Simulation summary

PET-OMat-S (machine-learned potential) predicts that a neutral C interstitial in Sc2AuAl3 (space group R-3m) (24-atom cell, from the pure elements) has a defect formation energy of 1.39 eV.